Computed values

r2SCAN+rVV10 predicts that monoclinic K3DyBi2Se6 (C2/m, no. 12) has a nearest neighbours (Dy–Se) of 2.88 Å, a nearest neighbours (Bi–Se) of 2.95 Å and a nearest neighbours (K–Se) of 3.26 Å.
r2SCAN+U predicts that monoclinic CeBr2Cl (P21/m, no. 11) has a nearest neighbours (Ce–Cl) of 2.92 Å and a nearest neighbours (Ce–Br) of 3.07 Å.
r2SCAN meta-GGA predicts that hexagonal Sc2WFe3 (P63/mmc, no. 194) has a nearest neighbours (Fe–Fe) of 2.47 Å, a nearest neighbours (W–Fe) of 2.54 Å and a nearest neighbours (Sc–Fe) of 2.90 Å.
r2SCAN meta-GGA gives orthorhombic PbRh3O6 (Cmmm, no. 65) a nearest neighbours (Rh–O) of 1.97 Å and a nearest neighbours (Pb–O) of 2.35 Å.